V₂NbSb in Ama2, no. 40 / DFT-PBEsol (remark: doubtful) / bulk resistivity at room temperature: 99.2 μΩ cm
HfV₅C₃N₃ in P3m1, no. 156 / DFT-PBEsol / bulk resistivity at room temperature: 78.6 μΩ cm
HfTi₃Ga₂N₂ in P3m1, no. 156 / DFT-PBEsol / bulk resistivity at room temperature: 26.2 μΩ cm
TiWC in I4₁md, no. 109 / DFT-r2SCAN / bulk resistivity at room temperature: 32.2 μΩ cm